hexagonal Ca7H12At2 (space group P-6) was studied in r2SCAN meta-GGA, where its number of 1s electrons per hydrogen atom in filled states equals 1.7, its centre of gravity of the occupied H 1s states with respect to the top of the valence band equals -1.80 eV, its number of 6p electrons per astatine atom in filled states equals 5.6 and its centre of gravity of the occupied At 6p states with respect to the top of the valence band equals -2.35 eV.
Within r2SCAN meta-GGA, triclinic ytterbium bismuth oxide (Yb4Bi3O12) (space group P1) is found to have a number of 6p electrons per bismuth atom in filled states of 1.2, a centre of gravity of the occupied Bi 6p states with respect to the top of the valence band of -4.60 eV, a number of 2p electrons per oxygen atom in filled states of 4.9 and a centre of gravity of the occupied O 2p states with respect to the top of the valence band of -2.96 eV.
Within r2SCAN meta-GGA, trigonal AcInTeO6 (space group P-31c) is found to have a number of 5f electrons per actinium atom in filled states of 0.4, a centre of gravity of the occupied Ac 5f states with respect to the top of the valence band of -1.96 eV, a number of 5s electrons per tellurium atom in filled states of 0.7, a centre of gravity of the occupied Te 5s states with respect to the top of the valence band of -8.65 eV, a number of 5p electrons per tellurium atom in filled states of 1.3 and a centre of gravity of the occupied Te 5p states with respect to the top of the valence band of -4.71 eV.
Within r2SCAN meta-GGA, trigonal rubidium technetium fluoride (Rb2TcF6) (space group P-3m1) is found to have a number of 4p electrons per rubidium atom in filled states of 6.0, a centre of gravity of the occupied Rb 4p states with respect to the top of the valence band of -8.97 eV, a number of 4d electrons per technetium atom in filled states of 4.5, a centre of gravity of the occupied Tc 4d states with respect to the top of the valence band of -3.21 eV, a number of 2p electrons per fluorine atom in filled states of 5.6 and a centre of gravity of the occupied F 2p states with respect to the top of the valence band of -3.90 eV.
orthorhombic Pb2Cu3O2(NO3)2(SeO3)2 (space group Cmc2_1) was studied in r2SCAN+U+rVV10, where its number of 6s electrons per lead atom in filled states equals 1.9, its centre of gravity of the occupied Pb 6s states with respect to the top of the valence band equals -5.14 eV, its number of 6p electrons per lead atom in filled states equals 0.9, its centre of gravity of the occupied Pb 6p states with respect to the top of the valence band equals -3.77 eV, its number of 3d electrons per copper atom in filled states equals 9.2 and its centre of gravity of the occupied Cu 3d states with respect to the top of the valence band equals -3.59 eV.
Within r2SCAN+rVV10, tetragonal Cs2IrI2Br4 (space group I4/mmm) is found to have a number of 4p electrons per bromine atom in filled states of 5.4 and an EF-referenced center of mass of the occupied Br 4p partial DOS of -2.10 eV.
Within r2SCAN meta-GGA, NiCu (space group P-3m1) is found to have a number of 3d electrons per nickel atom in filled states of 8.8, an EF-referenced center of mass of the occupied Ni 3d partial DOS of -2.16 eV, a number of 3d electrons per copper atom in filled states of 9.8 and an EF-referenced center of mass of the occupied Cu 3d partial DOS of -2.99 eV.
hexagonal cesium terbium sulfide (CsTbS2) (space group P6_3/mmc) was studied in r2SCAN+rVV10, where its number of 5p electrons per cesium atom in filled states equals 5.9, its centre of gravity of the occupied Cs 5p states with respect to the top of the valence band equals -7.89 eV, its number of 5d electrons per terbium atom in filled states equals 1.8, its number of 3p electrons per sulfur atom in filled states equals 4.9 and its centre of gravity of the occupied S 3p states with respect to the top of the valence band equals -1.32 eV.
tetragonal intermetallic CaScIr (space group P4/nmm) was studied in r2SCAN meta-GGA, where its number of 3d electrons per scandium atom in filled states equals 1.8, its EF-referenced center of mass of the occupied Sc 3d partial DOS equals -2.51 eV, its number of 5d electrons per iridium atom in filled states equals 8.4 and its EF-referenced center of mass of the occupied Ir 5d partial DOS equals -2.61 eV.
orthorhombic yttrium rhodium iridium boride (Y2Rh3Ir2B4) (space group Fmmm) was studied in r2SCAN meta-GGA, where its number of 4d electrons per yttrium atom in filled states equals 1.9, its EF-referenced center of mass of the occupied Y 4d partial DOS equals -3.30 eV, its number of 4d electrons per rhodium atom in filled states equals 8.1, its EF-referenced center of mass of the occupied Rh 4d partial DOS equals -4.13 eV, its number of 5d electrons per iridium atom in filled states equals 7.8 and its EF-referenced center of mass of the occupied Ir 5d partial DOS equals -3.93 eV.
Within r2SCAN+rVV10, C5H5NCl2 (space group P21/m) is found to have a number of 3p electrons per chlorine atom in filled states of 5.4 and a centre of gravity of the occupied Cl 3p states with respect to the top of the valence band of -1.52 eV.
CsK2AgO2 (space group I4/mmm) was studied in r2SCAN+rVV10, where its number of 5p electrons per cesium atom in filled states equals 5.9, its centre of gravity of the occupied Cs 5p states with respect to the top of the valence band equals -9.37 eV, its number of 3p electrons per potassium atom in filled states equals 6.0, its centre of gravity of the occupied K 3p states with respect to the top of the valence band equals -13.18 eV, its number of 4d electrons per silver atom in filled states equals 9.6 and its centre of gravity of the occupied Ag 4d states with respect to the top of the valence band equals -3.82 eV.
Within r2SCAN meta-GGA, tetragonal AcBi2O4At (space group P4/mmm) is found to have a number of 6s electrons per bismuth atom in filled states of 1.7, a centre of gravity of the occupied Bi 6s states with respect to the top of the valence band of -9.20 eV, a number of 6p electrons per bismuth atom in filled states of 1.5, a centre of gravity of the occupied Bi 6p states with respect to the top of the valence band of -3.88 eV, a number of 6d electrons per actinium atom in filled states of 1.0 and a centre of gravity of the occupied Ac 6d states with respect to the top of the valence band of -3.32 eV.
Within r2SCAN+rVV10, triclinic C16H20FeLiN (space group P-1) is found to have a number of 1s electrons per hydrogen atom in filled states of 0.7 and a centre of gravity of the occupied H 1s states with respect to the top of the valence band of -6.45 eV.
Within r2SCAN meta-GGA, K2Na(NH2)3 (space group P42/m) is found to have a number of 3p electrons per potassium atom in filled states of 6.0, a centre of gravity of the occupied K 3p states with respect to the top of the valence band of -12.91 eV, a number of 2p electrons per nitrogen atom in filled states of 4.5, a centre of gravity of the occupied N 2p states with respect to the top of the valence band of -2.34 eV, a number of 1s electrons per hydrogen atom in filled states of 0.4 and a centre of gravity of the occupied H 1s states with respect to the top of the valence band of -5.61 eV.
monoclinic K2VP2S7 (space group C2/m) was studied in r2SCAN+rVV10, where its number of 3p electrons per potassium atom in filled states equals 6.0, its centre of gravity of the occupied K 3p states with respect to the top of the valence band equals -13.30 eV, its number of 3d electrons per vanadium atom in filled states equals 3.6, its centre of gravity of the occupied V 3d states with respect to the top of the valence band equals -1.68 eV, its number of 3p electrons per phosphorus atom in filled states equals 2.9 and its number of 3p electrons per sulfur atom in filled states equals 4.7.
Within r2SCAN meta-GGA, Zn4P6ON12 (space group I-43m) is found to have a number of 2p electrons per nitrogen atom in filled states of 4.5 and a centre of gravity of the occupied N 2p states with respect to the top of the valence band of -3.62 eV.
Within r2SCAN+rVV10, tetragonal ordered Ba0.5Ca0.5RhGe (space group P4mm) is found to have a number of 5p electrons per barium atom in filled states of 6.0, an EF-referenced center of mass of the occupied Ba 5p partial DOS of -13.92 eV, a number of 4d electrons per rhodium atom in filled states of 8.4, an EF-referenced center of mass of the occupied Rh 4d partial DOS of -2.93 eV, a number of 4s electrons per germanium atom in filled states of 1.6 and an EF-referenced center of mass of the occupied Ge 4s partial DOS of -8.86 eV.
Within r2SCAN meta-GGA, tetragonal hafnium nickel germanide (Hf2Ni9Ge) (space group P4/mmm) is found to have a number of 5d electrons per hafnium atom in filled states of 3.3, an EF-referenced center of mass of the occupied Hf 5d partial DOS of -3.42 eV, a number of 3d electrons per nickel atom in filled states of 8.9, an EF-referenced center of mass of the occupied Ni 3d partial DOS of -2.17 eV, a number of 4s electrons per germanium atom in filled states of 1.5 and an EF-referenced center of mass of the occupied Ge 4s partial DOS of -10.01 eV.
monoclinic SrIBr2 (space group C2/m) was studied in r2SCAN+rVV10, where its number of 5p electrons per iodine atom in filled states equals 5.0, its centre of gravity of the occupied I 5p states with respect to the top of the valence band equals -1.79 eV, its number of 4p electrons per bromine atom in filled states equals 5.7 and its centre of gravity of the occupied Br 4p states with respect to the top of the valence band equals -1.83 eV.
Within r2SCAN meta-GGA, tetragonal hafnium titanium arsenide (HfTiAs) (space group P4/nmm) is found to have a number of 5d electrons per hafnium atom in filled states of 3.2, an EF-referenced center of mass of the occupied Hf 5d partial DOS of -2.70 eV, a number of 3d electrons per titanium atom in filled states of 3.1, an EF-referenced center of mass of the occupied Ti 3d partial DOS of -1.59 eV, a number of 4s electrons per arsenic atom in filled states of 1.4 and an EF-referenced center of mass of the occupied As 4s partial DOS of -12.44 eV.
orthorhombic titanium ruthenium silicide (TiRuSi) (space group Ima2) was studied in r2SCAN meta-GGA, where its number of 3d electrons per titanium atom in filled states equals 2.9, its EF-referenced center of mass of the occupied Ti 3d partial DOS equals -2.35 eV, its number of 4d electrons per ruthenium atom in filled states equals 7.4, its EF-referenced center of mass of the occupied Ru 4d partial DOS equals -2.99 eV, its number of 3p electrons per silicon atom in filled states equals 3.0 and its EF-referenced center of mass of the occupied Si 3p partial DOS equals -3.85 eV.
Within r2SCAN meta-GGA, hexagonal intermetallic La3IrGa3Sn2 (space group P-62m) is found to have a number of 5p electrons per tin atom in filled states of 2.7 and an EF-referenced center of mass of the occupied Sn 5p partial DOS of -2.12 eV.
Within r2SCAN+rVV10, triclinic indium gallium chloride (In2GaCl3) (space group P-1) is found to have a number of 5s electrons per indium atom in filled states of 1.7, a centre of gravity of the occupied In 5s states with respect to the top of the valence band of -3.30 eV, a number of 5p electrons per indium atom in filled states of 1.0, a number of 4s electrons per gallium atom in filled states of 1.8, a centre of gravity of the occupied Ga 4s states with respect to the top of the valence band of -4.05 eV and a number of 4p electrons per gallium atom in filled states of 1.0.